cubic BaPtGa [#198] by PET-OMat-S (machine-learned potential) => isotropic shear modulus μ (Hill approximation) 14.33 GPa, isotropic Young's modulus in the Voigt–Reuss–Hill (VRH) scheme 39.32 GPa, second-order elastic constant C11 67.23 GPa, second-order elastic constant C12 43.33 GPa, second-order elastic constant C44 16.18 GPa, Poisson's ratio ν_H in the Hill approximation 0.372
Ga5NP4 [Imm2] by PET-MAD-S 1.6 (machine-learned potential) => isotropic shear modulus μ (Hill approximation) 58.13 GPa, isotropic Young's modulus in the Voigt–Reuss–Hill (VRH) scheme 143.9 GPa, Poisson's ratio ν_H in the Hill approximation 0.237, H_V (empirical estimate) 8.778 GPa, polycrystalline P-wave velocity 6.162 km s⁻¹, S-wave velocity of the polycrystalline material 3.616 km s⁻¹
orthorhombic Zr3CoRh2Cu3Si6 [#22] by MACE-MPA-0 (machine-learned potential) => isotropic shear modulus μ (Hill approximation) 75.25 GPa, isotropic Young's modulus in the Voigt–Reuss–Hill (VRH) scheme 195.7 GPa, highest Γ-point phonon frequency of the simulation cell 454.9 cm-1, mixing enthalpy with respect to I-4m2 ZrRhCuSi2 and I-4m2 ZrCoCuSi2 3.140 meV per atom, Poisson's ratio ν_H in the Hill approximation 0.300, polycrystalline P-wave velocity 6.213 km s⁻¹
tetragonal RbSrCl3 [#127] by PET-OMat-S+D3(BJ) (machine-learned potential) => isotropic shear modulus μ (Hill approximation) 9.55 GPa, isotropic Young's modulus in the Voigt–Reuss–Hill (VRH) scheme 25.07 GPa, second-order elastic constant C11 29.06 GPa, second-order elastic constant C12 20.11 GPa, second-order elastic constant C13 11.47 GPa, second-order elastic constant C33 60.75 GPa
CsK2I3 [I4/mmm] by PET-OMat-S (machine-learned potential) => isotropic shear modulus μ (Hill approximation) 4.53 GPa, isotropic Young's modulus in the Voigt–Reuss–Hill (VRH) scheme 11.65 GPa, Poisson's ratio ν_H in the Hill approximation 0.286, polycrystalline P-wave velocity 2.187 km s⁻¹, S-wave velocity of the polycrystalline material 1.198 km s⁻¹, Debye temperature Θ_D from the average sound velocity 106.6 K
LaScTiIr2 [I-4m2] by MACE-MPA-0 (machine-learned potential) => isotropic shear modulus μ (Hill approximation) 22.09 GPa, isotropic Young's modulus in the Voigt–Reuss–Hill (VRH) scheme 62.15 GPa, second-order elastic constant C11 142.8 GPa, second-order elastic constant C12 88.45 GPa, second-order elastic constant C13 97.25 GPa, second-order elastic constant C33 146.3 GPa
trigonal Sr2PtSn6 [#164] by PET-MAD-S 1.6 (machine-learned potential) => isotropic shear modulus μ (Hill approximation) 16.17 GPa, isotropic Young's modulus in the Voigt–Reuss–Hill (VRH) scheme 42.90 GPa, second-order elastic constant C11 54.88 GPa, second-order elastic constant C12 24.57 GPa, second-order elastic constant C13 34.93 GPa, second-order elastic constant C33 88.98 GPa
monoclinic Y3NiTe [#11] by MACE-MPA-0 (machine-learned potential) => isotropic shear modulus μ (Hill approximation) 24.65 GPa, isotropic Young's modulus in the Voigt–Reuss–Hill (VRH) scheme 63.79 GPa, highest Γ-point phonon frequency of the simulation cell 173.5 cm-1, Poisson's ratio ν_H in the Hill approximation 0.294, polycrystalline P-wave velocity 3.831 km s⁻¹, S-wave velocity of the polycrystalline material 2.071 km s⁻¹
BaPbSrCaTe4 [P2/m] by MACE-MPA-0 (machine-learned potential) => isotropic shear modulus μ (Hill approximation) 20.94 GPa, isotropic Young's modulus in the Voigt–Reuss–Hill (VRH) scheme 52.30 GPa, highest Γ-point phonon frequency of the simulation cell 145.4 cm-1, mixing enthalpy with respect to P2/m Ba2SrCaTe4 and P2/m Pb2SrCaTe4 17.31 meV per atom, Poisson's ratio ν_H in the Hill approximation 0.249, polycrystalline P-wave velocity 3.401 km s⁻¹
Hg2ZnCd3S2Se4 [P1] by HSE06 => isotropic shear modulus μ (Hill approximation) 18.79 GPa, isotropic Young's modulus in the Voigt–Reuss–Hill (VRH) scheme 50.59 GPa, mixing enthalpy with respect to Cm HgZn2SSe2 and Cm HgCd2SSe2 2.503 meV per atom, Poisson's ratio ν_H in the Hill approximation 0.346, polycrystalline P-wave velocity 3.622 km s⁻¹, S-wave velocity of the polycrystalline material 1.756 km s⁻¹
rhombohedral Ta2CrMn3 [#166] by SevenNet-l3i5 (machine-learned potential) => isotropic shear modulus μ (Hill approximation) 56.79 GPa, isotropic Young's modulus in the Voigt–Reuss–Hill (VRH) scheme 156.3 GPa, second-order elastic constant C11 290.3 GPa, second-order elastic constant C12 183.3 GPa, second-order elastic constant C13 157.8 GPa, second-order elastic constant C33 315.7 GPa
La4AlGa3O12 [P-1] by r²SCAN (remark: doubtful: this method may have relaxed the cell to another structure than the given one) => isotropic shear modulus μ (Hill approximation) 89.19 GPa, isotropic Young's modulus in the Voigt–Reuss–Hill (VRH) scheme 231.3 GPa, mixing enthalpy with respect to Pnma LaGaO3 and Pnma LaAlO3 4.166 meV per atom
tetragonal FePt4Pd4 [#139] by PET-OMat-S (machine-learned potential) => isotropic shear modulus μ (Hill approximation) 61.16 GPa, isotropic Young's modulus in the Voigt–Reuss–Hill (VRH) scheme 162.1 GPa, second-order elastic constant C11 263.1 GPa, second-order elastic constant C12 82.91 GPa, second-order elastic constant C13 125.6 GPa, second-order elastic constant C33 199.9 GPa
orthorhombic Bi2SeO6 [#68] by PBEsol => isotropic shear modulus μ (Hill approximation) 43.71 GPa, isotropic Young's modulus in the Voigt–Reuss–Hill (VRH) scheme 116.3 GPa, Poisson's ratio ν_H in the Hill approximation 0.330, polycrystalline P-wave velocity 4.663 km s⁻¹, S-wave velocity of the polycrystalline material 2.348 km s⁻¹
monoclinic SbNO [#9] by MACE-MPA-0 (machine-learned potential) => isotropic shear modulus μ (Hill approximation) 10.84 GPa, isotropic Young's modulus in the Voigt–Reuss–Hill (VRH) scheme 29.02 GPa, Poisson's ratio ν_H in the Hill approximation 0.339, polycrystalline P-wave velocity 3.487 km s⁻¹, S-wave velocity of the polycrystalline material 1.722 km s⁻¹, Debye temperature Θ_D from the average sound velocity 202.4 K
tetragonal Y2SiGeO7 [#78] by SevenNet-0+D3(BJ) (machine-learned potential) => isotropic shear modulus μ (Hill approximation) 56.45 GPa, isotropic Young's modulus in the Voigt–Reuss–Hill (VRH) scheme 149.4 GPa, highest Γ-point phonon frequency of the simulation cell 949.5 cm-1, mixing enthalpy with respect to P43212 Y2Ge2O7 and P43212 Y2Si2O7 1.865 meV per atom, Poisson's ratio ν_H in the Hill approximation 0.323, polycrystalline P-wave velocity 6.844 km s⁻¹